Task: estimate the r2SCAN shifted to the HSE06 gap+SOC result for MgGa₂I₈ (C2/m, monoclinic).
Answer: calculated absorption onset relative to the band gap 0.22 eV, photon energy hν at the 10 per micron onset of direct absorption 3.70 eV, α_direct at λ = 589 nm 0.00 per μm and ideal solar cell efficiency for a 0.5 μm thick absorber with direct absorption only 7.5 %

Task: estimate the r2SCAN shifted to the HSE06 gap result for GdZn3As3 (P63/mmc).
Answer: calculated absorption onset relative to the band gap 0.76 eV, photon energy hν at the 10 per micron onset of direct absorption 1.96 eV, α_direct at λ = 589 nm 18 per μm and ideal solar cell efficiency for a 0.5 μm thick absorber with direct absorption only 11.5 %

Q: What does r2SCAN shifted to the HSE06 gap give for HfZr₂Pt₄Sb₄ (I-42m, tetragonal)?
A: The calculated absorption onset relative to the band gap is 0.65 eV, the photon energy hν at the 10 per micron onset of direct absorption is 2.09 eV, the α_direct at λ = 589 nm is 11 per μm and the ideal solar cell efficiency for a 0.5 μm thick absorber with direct absorption only is 14.3 %.

Task: estimate the r2SCAN+rVV10 shifted to the HSE06 gap result for ZnInAsTe (R3m).
Answer: calculated absorption onset relative to the band gap 0.05 eV, photon energy hν at the 10 per micron onset of direct absorption 2.36 eV, α_direct at λ = 589 nm 6.7 per μm and ideal solar cell efficiency for a 0.5 μm thick absorber with direct absorption only 29.5 %

Q: What does r2SCAN+rVV10 shifted to the HSE06 gap give for NaAuThTe₃ (Cmcm, orthorhombic)?
A: The calculated absorption onset relative to the band gap is 0.32 eV, the photon energy hν at the 10 per micron onset of direct absorption is 2.33 eV, the α_direct at λ = 589 nm is 3.9 per μm and the ideal solar cell efficiency for a 0.5 μm thick absorber with direct absorption only is 25.5 %.

Q: What does r2SCAN+U shifted to the HSE06 gap give for CrSn₂V₃(PO₄)₆ (P1, triclinic)?
A: The calculated absorption onset relative to the band gap is 0.00 eV, the photon energy hν at the 10 per micron onset of direct absorption is 1.51 eV, the α_direct at λ = 589 nm is 0.81 per μm and the ideal solar cell efficiency for a 0.5 μm thick absorber with direct absorption only is 21.4 %.

Q: What does r2SCAN shifted to the HSE06 gap give for AgIrF₅ (C2/c, monoclinic)?
A: The calculated absorption onset relative to the band gap is 0.07 eV, the photon energy hν at the 10 per micron onset of direct absorption is 2.47 eV, the α_direct at λ = 589 nm is 0.00 per μm and the ideal solar cell efficiency for a 0.5 μm thick absorber with direct absorption only is 16.1 %.

Task: estimate the r2SCAN+U+rVV10 shifted to the HSE06 gap result for NaWF₆ (P-1, triclinic).
Answer: calculated absorption onset relative to the band gap 1.54 eV, photon energy hν at the 10 per micron onset of direct absorption 6.11 eV, α_direct at λ = 589 nm 0.00 per μm and ideal solar cell efficiency for a 0.5 μm thick absorber with direct absorption only 1.7 %

Q: What does r2SCAN+rVV10 shifted to the HSE06 gap give for RbUSe₂F (P2₁/m, monoclinic)?
A: The calculated absorption onset relative to the band gap is 0.09 eV, the photon energy hν at the 10 per micron onset of direct absorption is 2.88 eV, the α_direct at λ = 589 nm is 0.00 per μm and the ideal solar cell efficiency for a 0.5 μm thick absorber with direct absorption only is 10.3 %.

Task: estimate the r2SCAN shifted to the HSE06 gap result for FePS (P2₁/c, monoclinic).
Answer: calculated absorption onset relative to the band gap 0.40 eV, photon energy hν at the 10 per micron onset of direct absorption 1.71 eV, α_direct at λ = 589 nm 13 per μm and ideal solar cell efficiency for a 0.5 μm thick absorber with direct absorption only 21.1 %

Task: estimate the r2SCAN shifted to the HSE06 gap+SOC result for CsLiTlSb (R3m, rhombohedral).
Answer: calculated absorption onset relative to the band gap 0.31 eV, photon energy hν at the 10 per micron onset of direct absorption 1.48 eV, α_direct at λ = 589 nm 25 per μm and ideal solar cell efficiency for a 0.5 μm thick absorber with direct absorption only 14.7 %

Q: What does r2SCAN+U shifted to the HSE06 gap give for SrFeIrO₅ (P-1, triclinic)?
A: The calculated absorption onset relative to the band gap is 0.09 eV, the photon energy hν at the 10 per micron onset of direct absorption is 1.81 eV, the α_direct at λ = 589 nm is 24 per μm and the ideal solar cell efficiency for a 0.5 μm thick absorber with direct absorption only is 29.6 %.

Task: estimate the r2SCAN+rVV10 shifted to the HSE06 gap result for BaSr₂SnS₄ (Imma, orthorhombic).
Answer: calculated absorption onset relative to the band gap 0.07 eV, photon energy hν at the 10 per micron onset of direct absorption 3.44 eV, α_direct at λ = 589 nm 0.00 per μm and ideal solar cell efficiency for a 0.5 μm thick absorber with direct absorption only 7.1 %

Task: estimate the r2SCAN+rVV10 shifted to the HSE06 gap result for KAgUTe3 (Cmcm).
Answer: calculated absorption onset relative to the band gap 0.47 eV, photon energy hν at the 10 per micron onset of direct absorption 2.04 eV, α_direct at λ = 589 nm 13 per μm and ideal solar cell efficiency for a 0.5 μm thick absorber with direct absorption only 18.1 %

Task: estimate the r2SCAN shifted to the HSE06 gap result for MgZnPbAs2 (P3m1).
Answer: calculated absorption onset relative to the band gap 0.71 eV, photon energy hν at the 10 per micron onset of direct absorption 1.70 eV, α_direct at λ = 589 nm 41 per μm and ideal solar cell efficiency for a 0.5 μm thick absorber with direct absorption only 5.0 %

Q: What does r2SCAN+U+rVV10 shifted to the HSE06 gap give for Tl2WOCl5 (I4mm)?
A: The calculated absorption onset relative to the band gap is 0.36 eV, the photon energy hν at the 10 per micron onset of direct absorption is 3.62 eV, the α_direct at λ = 589 nm is 0.00 per μm and the ideal solar cell efficiency for a 0.5 μm thick absorber with direct absorption only is 5.8 %.

Task: estimate the r2SCAN shifted to the HSE06 gap result for Cs₂BaPu₃O₁₂ (P-1, triclinic).
Answer: calculated absorption onset relative to the band gap 0.06 eV, photon energy hν at the 10 per micron onset of direct absorption 3.56 eV, α_direct at λ = 589 nm 0.00 per μm and ideal solar cell efficiency for a 0.5 μm thick absorber with direct absorption only 7.5 %

Q: What does r2SCAN shifted to the HSE06 gap give for RaThN2 (P63/mmc)?
A: The calculated absorption onset relative to the band gap is 0.34 eV, the photon energy hν at the 10 per micron onset of direct absorption is 2.37 eV, the α_direct at λ = 589 nm is 3.6 per μm and the ideal solar cell efficiency for a 0.5 μm thick absorber with direct absorption only is 23.2 %.

Task: estimate the r2SCAN+rVV10 shifted to the HSE06 gap result for BaIn₂Te₄ (I422, tetragonal).
Answer: calculated absorption onset relative to the band gap 0.85 eV, photon energy hν at the 10 per micron onset of direct absorption 2.62 eV, α_direct at λ = 589 nm 0.074 per μm and ideal solar cell efficiency for a 0.5 μm thick absorber with direct absorption only 9.4 %

Q: What does r2SCAN shifted to the HSE06 gap give for Ca₂RuSbO₆ (P2₁/c, monoclinic)?
A: The calculated absorption onset relative to the band gap is 0.00 eV, the photon energy hν at the 10 per micron onset of direct absorption is 2.29 eV, the α_direct at λ = 589 nm is 0.00 per μm and the ideal solar cell efficiency for a 0.5 μm thick absorber with direct absorption only is 17.2 %.

Q: What does r2SCAN+U shifted to the HSE06 gap give for barium chromate(V) (C2, monoclinic)?
A: The calculated absorption onset relative to the band gap is 0.00 eV, the photon energy hν at the 10 per micron onset of direct absorption is 2.50 eV, the α_direct at λ = 589 nm is 0.00 per μm and the ideal solar cell efficiency for a 0.5 μm thick absorber with direct absorption only is 10.4 %.

Q: What does r2SCAN+rVV10 shifted to the HSE06 gap give for β-GaS (P63/mmc)?
A: The calculated absorption onset relative to the band gap is 0.61 eV, the photon energy hν at the 10 per micron onset of direct absorption is 4.02 eV, the α_direct at λ = 589 nm is 0.00 per μm and the ideal solar cell efficiency for a 0.5 μm thick absorber with direct absorption only is 4.2 %.

Task: estimate the r2SCAN+rVV10 shifted to the HSE06 gap result for Ba₄AsS₂Br (P2/m, monoclinic).
Answer: calculated absorption onset relative to the band gap 0.16 eV, photon energy hν at the 10 per micron onset of direct absorption 2.36 eV, α_direct at λ = 589 nm 8.1 per μm and ideal solar cell efficiency for a 0.5 μm thick absorber with direct absorption only 26.4 %

Task: estimate the r2SCAN+U shifted to the HSE06 gap result for Ba₂Ac₂Mn₄O₁₁ (Cmmm, orthorhombic).
Answer: calculated absorption onset relative to the band gap 0.85 eV, photon energy hν at the 10 per micron onset of direct absorption 2.42 eV, α_direct at λ = 589 nm 0.00 per μm and ideal solar cell efficiency for a 0.5 μm thick absorber with direct absorption only 8.7 %